Q: What does r2SCAN give for rhombohedral RbLi₂ScF₆ [R-3c]?
A: The magnetic moment per atom is 0.0 μB per atom.

Task: estimate the PBE result for Ca$_2$Rh$_5$B$_4$ [#69].
Answer: shear modulus 83 GPa and elastic modulus (E) 211 GPa

Q: What does PBEsol+DMFT at 600 K, paramagnetic give for Cu2ZnO3 [F222] (double counting: following, kelvin: 600)?
A: The maximum persistent local magnetic moment along one axis in the paramagnetic state (DMFT) is 0.8 μ_B and the highest DMFT-calculated instantaneous local moment along the quantization axis is 0.94 μ_B.

Task: estimate the r2SCAN result for CoNi [P4/nmm].
Answer: largest local moment 2.00 μ_B, saturation magnetic polarisation J$_s$ 1.41 T, absolute DOS spin polarization at E$_F$ 69 % and ferromagnetic stabilization energy relative to the lowest competing magnetic order 52 meV per magnetic atom
In the lab, Co0.5Ni0.5 (alloy, fcc, Fm-3m) shows a saturation moment per atom of 1.173 μB (298 K). In the lab, CoNi (Fm-3m) shows an ordered moment of 1.8 μB (for Co, neutron diffraction).

Task: estimate the r2SCAN result for ScOsZn [#63].
Answer: K$_0$ 162 GPa

Q: What does r2SCAN give for NaGa$_2$Bi$_2$ [#194]?
A: The V/N is 30 Å³/atom.

Task: estimate the r2SCAN+rVV10 result for ZnAl2Te4 [I-42m].
Answer: V/N 30 Å³/atom

Q: What does r2SCAN+U+rVV10 give for Ni$_2$GeCl$_6$ [#58]?
A: The magnetic moment per atom is 0.0 μB per atom.

Task: estimate the r2SCAN result for VMoRe2 [Fm-3m] (no spin).
Answer: E$_{form}$ -0.2 eV per atom

Q: What does r2SCAN give for LuNi [I41/amd]?
A: The shear modulus is 30 GPa and the elastic modulus (E) is 82 GPa.

Q: What does HSE06 give for BrCl [#3]?
A: The calculated minimum direct band gap is 1.18 eV.

Q: What does r2SCAN give for Na$_2$Ba$_2$Au$_{12}$Ga$_3$ [#12]?
A: The V/N is 20 Å³/atom.

Task: estimate the r2SCAN result for RbMn2CuP2 [I4/mmm].
Answer: crystal density 4.19 g cm⁻³ and E$_{coh}$ 3.48 eV per atom

Task: estimate the r2SCAN result for Mn2AlTi3O8 [R-3m].
Answer: E$_{form}$ -2.8 eV per atom

Q: What does r2SCAN+D4 give for GeH$_4$ [#14]?
A: The V/N is 13 Å³/atom.

Task: estimate the r2SCAN result for Mg$_3$V$_2$O$_8$ [#166].
Answer: crystal density 3.53 g cm⁻³, E$_{compound}$ − E$_{competing}$ phases 19 meV per atom and E$_{coh}$ 5.68 eV per atom
Experimentally, Mg3V2O8 (orthorhombic, Cmce) has a density of 3.473 g/cm³ (calculated from unit cell, X-ray).